Simulation summary

We ran DFT (r2SCAN) on Al7CoNb2Ti2 (Imm2) and found that its magnetic moment is 0.1 Bohr magnetons per atom. We ran r²SCAN+rVV10 on FeNi5Pd2 (I4/mmm) and found that its density of states N(E) averaged over approximately EF ± 0.2 eV is 0.707 states/eV per atom, its spin polarisation of the electronic states near the Fermi level is -54.97 % and its maximum local spin moment is 3.143 μ_B. We ran PET-OMAD-S (machine-learned potential) on ordered Zn0.5Mg0.5Se (P1) and found that its bulk modulus B0 is 53 GPa. We ran hybrid DFT (HSE06) on BaBrCaSb (R-3m) and found that its calculated bandgap energy is 2.6 eV. When Mn4GaC2As (P-6m2) is calculated with MACE-MPA-0 (machine-learned potential), the GH is 55.01 GPa, the Young's modulus (Voigt–Reuss–Hill average) is 133.0 GPa, the C11 is 165.4 GPa, the C12 is 30.16 GPa, the C13 is 32.32 GPa and the C33 is 165.4 GPa. When In2PdY6 (P-62m) is calculated with hybrid DFT (HSE06), the density of states N(E) averaged over approximately EF ± 0.2 eV is 0.858 states/eV per atom. When N2STi2 (P-3m1) is calculated with DFT-PBEsol, the C33 is 292.0 GPa, the C44 is 106.4 GPa, the VRH Poisson's ratio is 0.297, the isotropic aggregate VP is 8.239 km s⁻¹, the transverse wave speed cT in a polycrystalline solid is 4.431 km s⁻¹ and the elastic Debye temperature θD is 646.2 K. When Zn2LaSi2 (P4/mmm) (on the lattice of Mg2LaSi2) is calculated with HSE12s, the calculated bandgap energy is 0.0 eV. We ran PET-OMat-S (machine-learned potential) on Fe3Ni5 (R-3m) and found that its GH is 79.25 GPa, its Young's modulus (Voigt–Reuss–Hill average) is 205.2 GPa, its C11 is 290.6 GPa, its C12 is 124.8 GPa, its C13 is 79.16 GPa and its C33 is 351.2 GPa. We ran hybrid DFT (HSE06) on In4La3Y (P4/mmm) and found that its calculated bandgap energy is 0.0 eV. We ran hybrid DFT (HSE06) on CdSe5Sn4 (I4/m) (+1.5% biaxial strain in the (001) plane) and found that its calculated lowest direct band-gap energy E_dir is 0.396 eV. We ran PET-MAD-S 1.6 (machine-learned potential) on TiAl4 (I4/m) and found that its formation energy per atom is -0.2 eV/atom. We ran PET-OMat-S (machine-learned potential) on C2NbSi (R3m) (remark: without LO-TO splitting) and found that its maximum zone-center phonon frequency (no LO-TO splitting) is 703 1/cm. When NpH3 (P-3m1) is calculated with HSE12 (remark: doubtful: the result may have an error that comes from the set-up or the analysis), the maximum local spin moment is 2.801 μ_B. We ran DFT (LDA) on full-Heusler Fe2MnSi (-1.5% biaxial strain in the (001) plane) and found that its calculated bandgap energy is 0.0 eV. We ran MS0 on In3TeSeS2 (P1) (remark: doubtful: it includes the strain energy of another functional's geometry) and found that its energy relative to the P-1 ordering with 80% unlike pairs is 0.426 meV/atom. We ran DFT (r2SCAN) on BaCrO6SnSr (F-43m) and found that its density of states N(E) averaged over approximately EF ± 0.2 eV is 0.489 states/eV per atom, its spin polarisation of the electronic states near the Fermi level is 100 % and its maximum local spin moment is 2.114 μ_B. When WC-type ruthenium monoboride (at 4.5 GPa) is calculated with DFT (r2SCAN), the relative change in volume ΔV/V0 is -1.347 %. When AsCuNP (I2_12_12_1) is calculated with DFT-PBEsol, the volume is 14 Å³/atom. When WPt4SSe9 (P3m1) is calculated with MS1, the density of states N(E) averaged over approximately EF ± 0.4 eV is 0.212 states/eV per atom. When Hg2O3Zn (Cmc2_1) is calculated with SevenNet-l3i5 (machine-learned potential) (remark: without LO-TO splitting), the maximum zone-center phonon frequency (no LO-TO splitting) is 485 1/cm. When ScAl3N4 (R3m) (-2.25% biaxial strain in the (11-20) plane, other dimensions held) is calculated with hybrid DFT (HSE06), the mean nearest-neighbor separation is 1.878 Å, the smallest first-neighbour distance of scandium is 1.981 Å and the longest Sc–neighbour distance in the first coordination sphere is 2.096 Å. When AgGaP2SeS5 (P1) is calculated with rev-vdW-DF2, the volume is 21 Å³/atom. When BaCoP2V (I-4m2) (at 1.5 GPa) is calculated with DFT-PBEsol, the magnetic moment is 0.1 Bohr magnetons per atom.